{"formula": "Hf2ZrTi2S10 (hafnium zirconium titanium sulfide)", "case": "2D slab, uniaxial strain of -1% in the sheet plane, transverse to the shortest primitive vector", "xc": "SevenNet-l3i5 (machine-learned potential)", "strain energy per atom [meV atom⁻¹]": 0.752, "2D uniaxial stress σ (positive in tension) [N/m]": -0.660}